crystal, space group, system, method, density of states within about 0.2 eV of the Fermi level [states/eV per atom]
Hf4VN4, I4/m, "(100) surface, 6.9 Å film", HSE06, 0.300